With r²SCAN+rVV10, we obtain for CIN (P4/nmm, #129) (keeping the CBrN lattice) an electron effective mass m* of 1.29 m0.
With HSE12s+SOC, we obtain for AuPd2Pt (P4/mmm, #123) a lowest optical phonon frequency at Γ (imaginary shown as negative) of 77.11 1/cm.